crystal & symmetry & case & theory & remark & result \\
\hline
gaseous CH2=CMeCOOMe & - & name: methyl methacrylate & ωB97M-V//ωB97X-D3(BJ) & - & C(2p) character of the hole left by vertical ionisation 83 %; H(1s) character of the hole left by vertical ionisation 8 %; O(2p) character of the hole left by vertical ionisation 7 %; √⟨r²⟩ of the orbital emptied upon vertical ionization 1.6 Å \\
bare CoSi2(111), ending in a Si-Co-Si trilayer & - & Cl atom (bonded to Si and Co of the surface) of reacted TiCl4 (split into Cl3Ti (on Co and Si) and Cl (on Co and Si)), coverage 0.91 per nm² & r2SCAN+rVV10 & other products may be lower & adsorbate–surface Cl–Si bond length 2.13 Å; adsorbate–surface Cl–Co bond length 2.40 Å; height above the topmost non-hydrogen atom of the adsorbate-free surface 1.7 Å \\
RuOF(ads) → RuO(ads) + F(ads) on Ru(0001) at a B precoverage of 23.6 nm⁻² & - & periodic surface cell of 1.02 square nanometres & optB88-vdW//rev-vdW-DF2 & the same calculation in rev-vdW-DF2 missed its lab check on clean surfaces' barriers; a pose with a barely broken bond is lower; an adsorbed state may be short-lived; the layer has a lower arrangement that the search missed; the surface itself rearranges; the search may have missed a lower arrangement of the layer; only an estimate, as no saddle converged & Ea from the adsorbed reactant 0.04 eV \\
surface reaction Co(CH2CHCH2)(CO)2_ads → Co(CH2CHCH2)(CO)_ads + CO_ads at the Co/Si-terminated (100) surface of CoSi & - & - & harmonic transition-state theory on r2SCAN+rVV10//rev-vdW-DF2 & the same calculation in rev-vdW-DF2 missed its lab check on barriers; the barrier may be too low, as DFT didn't follow the whole path; the slab's lower magnetic state isn't used & log₁₀ of the forward rate constant kf (s⁻¹) at 200 °C 10.5; log₁₀ of the forward rate constant kf (s⁻¹) at 300 °C 10.9; log₁₀ of the forward rate constant kf (s⁻¹) at 400 °C 11.2; common logarithm of the rate constant of the back reaction in s⁻¹ per site, at 300 °C and unit coverages 4.7 \\
low-density a-InGaZnO4 (ρ = 4.75 g/cm³) & - & O atom (bonded to 2 Ga and 1 Zn at 1.80 to 2.03 Å), undefected host, quenched structure no. 6 & r²SCAN & such values missed their lab check; a learned potential made the glass; the sign means little, as η is near 1 & C_Q (e²qQ/h) of ¹⁷O 3.88 MHz; ηQ 0.90 \\
amorphous InGaZnO_x (In/Ga/Zn molar ratio 10/1/1) & - & In atom (bonded to 4 O; to 5 O without the defect; 2.67 Å from the defect) at an O vacancy holding one H (charge +1; as H on metal; the missing O was bonded to 2 In and 1 Ga; nearest metals Ga at 2.0 Å, In at 2.4 Å, In at 2.7 Å, In at 3.1 Å and In at 3.3 Å) & HSE06 on r2SCAN geometries & such values missed their lab check, which had only other elements; a learned potential made the glass & C_Q(¹¹⁵In) -245 MHz \\
CH3C(CH2)NH(ads) on NiSi2(111) with Si termination & - & - & rev-vdW-DF2 & this method missed its lab check & formation energy (gas-phase references: CH4, NH3, H2) 2.07 eV \\
rutile TiO2–SnO2 with (110) superlattice ordering & - & space group Pm, stress-free 1/1 cation-layer sequence, a ≤ b along the ideal rutile cell axes & r2SCAN+rVV10 & not checked against measurements & cell parameter a 4.692 Å; lattice parameter b 4.692 Å; unit-cell edge length c 3.080 Å; cell volume per formula unit 33.90 Å³; largest departure of a unit-cell angle from 90° 0.9 ° \\
Mg2Ga5 & I4/mmm & r2SCAN structure & LAK + Boltzmann transport with a constant mean free path & the same calculation in r2SCAN missed its lab check; a component's sign depends on the scattering that is assumed & ordinary Hall effect (OHE) coefficient in a weak a-axis magnetic field at 295 K (negative for electrons) 4.57 ×10⁻¹⁰ m³/C; low-field ordinary RH (295 K, H ∥ c) -0.184 ×10⁻¹⁰ m³/C; ordinary ⟨RH⟩ (295 K, B → 0, orientation average) 2.98 ×10⁻¹⁰ m³/C \\
uncharged 180° domain wall in an SnS-type monolayer of GeS & - & started between two rows, two walls per 10 cells & LDA & not checked against measurements; the wall may be at a saddle, and functionals differ widely & DW energy EDW (negative if the striped state is preferred) 57.01 meV/Å; wall width (from the steepest gradient between rows) 6.3 Å; maximum polar displacement within a domain as a fraction of the single-domain value 0.98 \\
PZT 50/50 (Pb2ZrTiO6) & R3m, rhombohedral & Sb_{Ti}, using elemental reference phases for the atomic chemical potentials & rev-vdW-DF2 with HSE06 band edges & not checked against measurements & energy of defect formation with the Fermi level at the gap centre 5.30 eV; favoured charge state with the Fermi energy at the middle of the band gap 1 e \\
a-Al2O3 with a surface OH coverage of 7.2 per nm² & - & bis(cyclopentadienyl)ruthenium adsorbed, 1.11 nm² periodic slab model & r2SCAN+rVV10 & one patch of a glass that a learned potential made; the slab has a lower form & dipole moment change per cell upon adsorption (positive end outward = positive) 0.12 e Å; shift in the adsorption energy due to zero-point vibrations 0.03 eV; entropy of adsorption in the harmonic approximation at 250 °C and 1 bar -161 J/(mol K) \\
a-SiO2 with a surface OH coverage of 4.1 per nm² & - & reaction O-[C3H9Si]* + Hf(OtBu)4 → O-Hf(OtBu)3* + [C3H9Si]OtBu (Hf(OtBu)4 = tetrakis(tert-butoxo)hafnium) at a full inhibitor layer of (dimethylamino)trimethylsilane (bound by SiMe3(NMe2) + H* → SiC3H9* + C2H7N; 2.8 per nm²), less one molecule per cell,, 10 Pa gas pressure, 1.45 nm² cell & transition-state theory on rev-vdW-DF2//r2SCAN+rVV10 & not checked against measurements; one patch of a glass that a learned potential made; the slab has a lower form; with estimated vibrations & log10 of the net rate per site in s⁻¹ at 150 °C, for this reaction in the absence of competing ones -35.3; log10 of the net rate per site in s⁻¹ at 250 °C, for this reaction in the absence of competing ones -29.8; log10 of the net rate per site in s⁻¹ at 350 °C, for this reaction in the absence of competing ones -26.0 \\
β-Si3N4 & P63/m & C on N's site, charge 0, spin 1/2, on the N site with 3 Si at a mean 1.73 Å, about C3h symmetry, nucleus: N with 3 Si at 1.73 to 1.74 Å, 2.88 Å from the atom with the most spin, mean of 6 alike & DD-PBE0 on HSE06 geometries & - & isotropic part of the nitrogen-14 hyperfine tensor 2.24 MHz; nitrogen-14 anisotropic hyperfine parameter (A∥ − a)/2 0.82 MHz; ¹⁴N quadrupole coupling constant e²qQ/h -2.30 MHz; N↑ − N↓ in the atom's Voronoi cell 0.012 electrons \\
BH2OC(CH3)(CHC(CH3)(O)) on Mo(321) & - & - & RPBE//rev-vdW-DF2 & the same calculation in rev-vdW-DF2 missed its lab check on binding energies & harmonic-oscillator adsorption free energy at 10 Pa, 200 °C -0.49 eV; harmonic-oscillator adsorption free energy at 10 Pa, 300 °C -0.18 eV; harmonic-oscillator adsorption free energy at 10 Pa, 400 °C 0.12 eV \\
vacuum-separated HfO2 (011) slab containing 8 cation planes and constructed from the non-centrosymmetric orthorhombic structure (space group Pca2_1) & - & ε_biaxial = -3%, 1 OH⁻(ads) on P+ and 1 H⁺(ads) on P− per cell of area 35 Å², polar axis ∥ [001] & r2SCAN+rVV10 & not checked against measurements & in-plane stress along the 5.07 Å cell edge in the bulk crystal at the same strain (tensile positive) -14.53 GPa; yy component of the bulk stress tensor at equal strain (x along the 5.07 Å cell vector, z along the film normal, positive for tension) -12.15 GPa; abs(σxy) of the bulk at equal strain (x ∥ 5.07 Å cell edge, xy = film plane) 0.01 GPa \\
one Ag atom on free-standing monolayer h-BN with a Stone-Wales defect & - & where it lands from above, in a periodic sheet of 72 atoms & HSE06+rVV10 on r2SCAN+rVV10 geometries & the atom heals the defect & highest occupied eigenvalue aligned to the electrostatic vacuum potential on the atom's side -4.52 eV; LUMO energy relative to the vacuum level on the atom's side -2.95 eV \\
silicon carbodiimide nitride (Si2CN4) & Aea2, orthorhombic & F_{i} & r2SCAN with HSE06 band edges & a lower state may be missing; the guest may have taken a host atom's site & upper limit of the stable charge-state range 0.00 e \\
gas-phase ion-pair formation e⁻ + SeMeBr → SeMe⁺ + Br⁻ + e⁻ & - & - & ωB97M-V//ωB97X-D3(BJ) & not checked against measurements & minimum energy thermochemically required for the reaction at 0 K 7.70 eV \\
CH4 on the bare NiAl(110) surface & - & coverage 1.08 × 10¹⁴ cm⁻², molecular state & r2SCAN+rVV10 & - & smallest interatomic distance between non-bonded adsorbate C and surface Al atoms 3.66 Å; largest C-H bond length change upon adsorption 0.003 Å \\
surface reaction AlFI2* → AlI2* + F* on the Al-terminated γ-TiAl(110) surface & - & - & r2SCAN+rVV10//rev-vdW-DF2 & the same calculation in rev-vdW-DF2 missed its lab check; the slab's lower magnetic state isn't used & Ea from the adsorbed reactant 0.64 eV; apparent activation energy relative to the gas-phase reactant -1.92 eV \\
zirconia (ZrO2) & Pca2_1, orthorhombic & Si_{i} & DD-RSH-CAM & a lower state may be missing; this method missed its lab check & transition level ε(4+/+) measured from the VBM 4.88 eV; transition level ε(4+/+) measured down from the CBM 1.59 eV; transition level ε(+/0) measured from the VBM 5.23 eV; transition level ε(+/0) measured down from the CBM 1.24 eV \\
AlN(0001), with NH2 on three in four of the top Al atoms and NH3 on the rest & - & butanal adsorbed, 1.00 nm² cell & ωB97M-V//r2SCAN+rVV10 & not checked against measurements; a lower, reacted state exists; the polar slab has an unscreened field & energy of molecular adsorption, with negative values meaning bound -0.55 eV \\
amorphous Si2N2O (1.7 NH2/nm², 3.4 OH/nm², 3.4 NH/nm²) & - & reaction PH2(tBu) → C4H10P* + H* (by P-H scission, with the H going to the surface's N or O, opening one of the surface's Si-N bonds; PH2(tBu) = (tert-butyl)phosphine), 1.18 nm² periodic slab model & rev-vdW-DF2//r2SCAN+rVV10 & r2SCAN+rVV10 missed its lab check on barriers; its edge-sharing tetrahedra may be unusually reactive; one patch of a glass that a learned potential made; the slab has a lower form & activation barrier relative to the adsorbed state 1.85 eV; saddle-point energy relative to the isolated reactants 1.37 eV \\